Computed values

InGaZnO$_{4}$ (amorphous), 24 In atoms, sample 1, generated by quenching, no defect introduced | r²SCAN (remark: not checked against measurements; a learned potential made the glass) | initial-state In 1s XPS shift (std. dev. over atoms) 0.32 eV | minimum initial-state In 1s binding energy shift relative to the mean -0.58 eV | max. initial-state In 1s BE shift (vs. the mean of these In atoms) 0.72 eV